Calculated properties

Task: estimate the rev-vdW-DF2 result for Cl2 Se1 Te1 Zr1 [Cm].
Answer: mixing enthalpy with respect to C2/m ZrSe2Cl2 and C2/m ZrTe2Cl2 1.080 meV per atom